Formula  Symmetry  Functional  ΔHf [eV/atom]
BaLa2Ti3O10  P21/m  DFT (r2SCAN)  -3.57
La2NiGe3  P6/mmm  DFT (r2SCAN)  -0.88
LaPtGa5  P4/mmm  DFT (r2SCAN)  -0.60
ScPd2Zn  P4/mmm  DFT (r2SCAN)  -0.79
Sr2EuPaO6  C2/m  DFT (r2SCAN)  -3.43
C12H11CdN9O3  C2  r²SCAN+rVV10  -0.12
Y3Sc2  C2/c  DFT (r2SCAN)  0.04
Cu3Au-type Pt3In  -  DFT (r2SCAN)  -0.43
Sr4RhSn  C2/c  DFT (r2SCAN)  -0.43
Ca2Pd4AgAs3  P-4m2  DFT (r2SCAN)  -0.70
Dy2Pd2Pb  P4/mbm  DFT (r2SCAN)  -0.93
MoNi14Al  P4/mmm  DFT (r2SCAN)  -0.09
Cs4RbCl5  I4/mmm  r²SCAN+rVV10  -2.29
Sc2InSe4  Cmcm  DFT (r2SCAN)  -1.49
TlMgMnTe3  P2_1/m  r²SCAN+rVV10  -0.58
K2CaSi2O5(CO3)  P6_322  DFT (r2SCAN)  -2.67
Ti4Ir2Zn3  C2/m  DFT (r2SCAN)  -0.51
La2MgIr2  C2/c  DFT (r2SCAN)  -0.68
SrFeNiP2  I-4m2  DFT (r2SCAN)  -0.86
Zr2NS  P6_3/mmc  DFT (r2SCAN)  -1.82
Rh5PtGa4  P4/mmm  DFT (r2SCAN)  -0.57
RbMnUS3  Cmcm  r²SCAN+rVV10  -1.56
CuCoS4  P2/m  DFT (r2SCAN)  -0.31
Cs2NaTlCl4  P2/m  r²SCAN+rVV10  -1.94
Nb2V5W2  P-1  DFT (r2SCAN)  0.01
Ag3ZnAl3  R3m  DFT (r2SCAN)  0.04
YIn4  Imma  DFT (r2SCAN)  -0.36
Y2MnHfO6  P2_1/c  r²SCAN+U  -3.52
C5H13ClN2O2S  P2_1/m  r²SCAN+rVV10  -0.37
Fr2AuBr  R-3m  r²SCAN+rVV10  -1.05
Ni3TiTe4  P-43m  DFT (r2SCAN)  -0.34
Mg6CuIn  I4/mmm  DFT (r2SCAN)  -0.01